At the r2SCAN level, the (010) surface of GdAuO$_{3}$ (Pnma) shows an ionization energy of 5.60 eV.